r2SCAN predicts that tetragonal Fe₅Ni₂Pt [No. 139] has a number of electrons in occupied 3d states per Fe atom of 6.7, a DOS-weighted average of E − EF over occupied Fe 3d states of -3.03 eV, a number of electrons in occupied 3d states per Ni atom of 8.8, a DOS-weighted average of E − EF over occupied Ni 3d states of -2.44 eV, a number of electrons in occupied 5d states per Pt atom of 9.0 and a DOS-weighted average of E − EF over occupied Pt 5d states of -4.16 eV.